SiSH2 (Cm, no. 8) | rev-vdW-DF2 | lowest optical phonon at the zone centre (negative if imaginary): 73.54 cm⁻¹
CuV3Hf2 (R-3m, no. 166) | MACE-MPA-0 (machine-learned potential) | lowest optical phonon at the zone centre (negative if imaginary): 65.67 cm⁻¹
MnO (P6_3mc, no. 186), same cell size and shape as CdO | r2SCAN meta-GGA | lowest optical phonon at the zone centre (negative if imaginary): 107.8 cm⁻¹
VTiZr2N4 (P3m1, no. 156) | PET-OMat-S (machine-learned potential) | lowest optical phonon at the zone centre (negative if imaginary): 104.0 cm⁻¹
ScCsSeTe (R3m, no. 160) | r2SCAN meta-GGA | lowest optical phonon at the zone centre (negative if imaginary): 54.53 cm⁻¹ | mean lattice thermal conductivity at 300 K: 2.036 W/(m K) | lattice thermal conductivity across the c axis at 300 K: 2.347 W/(m K) | lattice thermal conductivity along the c axis at 300 K: 1.413 W/(m K) | mean lattice thermal conductivity at 300 K with a single isotope of each element: 2.048 W/(m K)
Li3NbS3Te (R3m), +1% biaxial strain in the (0001) plane | r2SCAN meta-GGA | lowest optical phonon at the zone centre (negative if imaginary): 60.05 cm⁻¹ | mean electronic relative permittivity: 3.347 | long-wavelength refractive index (mean over directions): 1.829 | birefringence (extraordinary less ordinary index): 0.097
SnMoScN (P-3m1, no. 164) | PET-OMAD-S (machine-learned potential) | lowest optical phonon at the zone centre (negative if imaginary): 66.18 cm⁻¹
FeZrSr2O6 (Fm-3m, no. 225) | DFT (PBEsol) (remark: doubtful) | lowest optical phonon at the zone centre (negative if imaginary): -62.28 cm⁻¹
TiGe (P2_13, no. 198) | PET-OMAD-S (machine-learned potential) | lowest optical phonon at the zone centre (negative if imaginary): 84.54 cm⁻¹
Al8CdCaO14 (C2, no. 5) | DFT (PBEsol) | lowest optical phonon at the zone centre (negative if imaginary): 60.72 cm⁻¹ | mean electronic relative permittivity: 2.983 | long-wavelength refractive index (mean over directions): 1.727
VCdAg2Te4 (I-42m, no. 121), -1.5% [001] uniaxial strain | r2SCAN meta-GGA | lowest optical phonon at the zone centre (negative if imaginary): 32.11 cm⁻¹
SnAl4O8 (C2/m, no. 12) | MACE-MPA-0 (machine-learned potential) | lowest optical phonon at the zone centre (negative if imaginary): 136.2 cm⁻¹
V2MoIr (Fm-3m) | DFT (PBEsol) | lowest optical phonon at the zone centre (negative if imaginary): 147.0 cm⁻¹ | electron-phonon coupling constant λ: 0.910 | electrons' mean free path at 300 K: 2.050 nm
La4SnSe3 (I4/mmm) | HSE06 hybrid DFT | lowest optical phonon at the zone centre (negative if imaginary): 67.87 cm⁻¹
Al2In2SbAs3 (P-4m2, no. 115), +1.5% [001] uniaxial strain, lateral dimensions fixed | DFT (PBEsol) | lowest optical phonon at the zone centre (negative if imaginary): 35.56 cm⁻¹
HfSn3O8 (C2/m, no. 12) | r2SCAN meta-GGA | lowest optical phonon at the zone centre (negative if imaginary): 97.29 cm⁻¹ | mean lattice thermal conductivity at 300 K: 27.35 W/(m K) | mean lattice thermal conductivity at 300 K with a single isotope of each element: 28.12 W/(m K)
SnHgLi2SeTe3 (Cm, no. 8) | r2SCAN meta-GGA | lowest optical phonon at the zone centre (negative if imaginary): 31.08 cm⁻¹
TiCl4 (I-42m, no. 121) | HSE06+D3 | lowest optical phonon at the zone centre (negative if imaginary): 49.14 cm⁻¹
La2PtSe (R-3m) | DFT (PBEsol) | lowest optical phonon at the zone centre (negative if imaginary): 74.73 cm⁻¹ | resistivity from phonons at 300 K (in the basal plane): 36.78 μΩ cm | resistivity from phonons at 300 K (along c): 85.04 μΩ cm | electron-phonon coupling constant λ: 0.230 | electrons' mean free path at 300 K: 7.486 nm
SrGe2Bi (P4/mmm) | HSE06 hybrid DFT | lowest optical phonon at the zone centre (negative if imaginary): -82.35 cm⁻¹
CaLiTeI (R3m, no. 160) | DFT (PBEsol) | lowest optical phonon at the zone centre (negative if imaginary): 24.45 cm⁻¹ | mean electronic relative permittivity: 3.795 | long-wavelength refractive index (mean over directions): 1.948 | birefringence (extraordinary less ordinary index): -0.035
Ga5Zn3 (R-3m, no. 166) | MACE-MPA-0 (machine-learned potential) | lowest optical phonon at the zone centre (negative if imaginary): -27.95 cm⁻¹
Rh3Zr (Pm-3m, no. 221), same cell size and shape as TiRh3 | HSE06 hybrid DFT | lowest optical phonon at the zone centre (negative if imaginary): 195.8 cm⁻¹
Al3BN2P2 (P-4m2, no. 115), under biaxial strain of +2.4% in the (001) plane | HSE06 hybrid DFT | lowest optical phonon at the zone centre (negative if imaginary): 188.3 cm⁻¹
CaSbO2Cl (P21/m), +2% biaxial strain in the (001) plane | DFT (PBEsol) | lowest optical phonon at the zone centre (negative if imaginary): 76.77 cm⁻¹ | mean electronic relative permittivity: 3.977 | long-wavelength refractive index (mean over directions): 1.994
AlPt5Ge (P4/mmm, no. 123) | HSE06 hybrid DFT | lowest optical phonon at the zone centre (negative if imaginary): 70.42 cm⁻¹
ordered Ge1.5Si1.5C (Pmm2, no. 25), 3 GPa | DFT (PBEsol) | lowest optical phonon at the zone centre (negative if imaginary): 77.06 cm⁻¹
Ir4ScSr (F-43m, no. 216), same cell size and shape as SrYIr4 | r2SCAN meta-GGA | lowest optical phonon at the zone centre (negative if imaginary): 38.88 cm⁻¹
Zr2As (I4/mmm, no. 139), -1% [001] uniaxial strain | r2SCAN meta-GGA | lowest optical phonon at the zone centre (negative if imaginary): 94.27 cm⁻¹
LiAu3Y4 (P4/mmm, no. 123), under biaxial strain of -2.4% in the (001) plane | DFT (PBEsol) | lowest optical phonon at the zone centre (negative if imaginary): 40.41 cm⁻¹
CaF2 (Fm-3m, no. 225), -0.75% [110] uniaxial strain | r2SCAN meta-GGA | lowest optical phonon at the zone centre (negative if imaginary): 258.7 cm⁻¹ | mean lattice thermal conductivity at 300 K: 11.12 W/(m K) | mean lattice thermal conductivity at 300 K with a single isotope of each element: 11.18 W/(m K); vs lab value: unstrained CaF2 (Fm-3m): thermal conductivity = 9.71 W/(m K) (298 K)
β-Sn (I41/amd) | optB86b-vdW | lowest optical phonon at the zone centre (negative if imaginary): 43.09 cm⁻¹